tetragonal Hf₂Sb [I4/mmm] by r2SCAN => sizes of spin moments (with spin-orbit coupling, Hf) 0.14 μB
monoclinic LiAgBr₄ [C2/c] by r²SCAN+rVV10 shifted to the HSE06 gap => refractive index at long wavelengths 2.83, electronic permittivity 8.01, refractive index at 589 nm 2.16, birefringence at long wavelengths 1.436, birefringence at 589 nm 1.406, onset of direct absorption at 1 per μm 1.37 eV
monoclinic Mg₅Au₂Ga₅ [C2/m] by r2SCAN => reflectance (450 nm) 70 %, reflectance (550 nm) 70 %, reflectance (633 nm) 69 %, reflectance (650 nm) 70 %
monoclinic Sr₆ZnNb₂O₁₂ [C2/m] by r2SCAN => mean Bader basin volume (Sr) 16.9 Å³, mean Bader basin volume (Zn) 8.2 Å³, mean Bader basin volume (Nb) 8.6 Å³, mean Bader basin volume (O) 14.6 Å³